Calculated properties

With AM05, we obtain for MgMnSb$_{2}$ [P4/nmm] a mean density of states in a window of roughly ±0.2 eV centred on E$_{F}$ of 0.537 states/eV per atom and a largest atomic spin magnetic moment of 3.299 Bohr magnetons.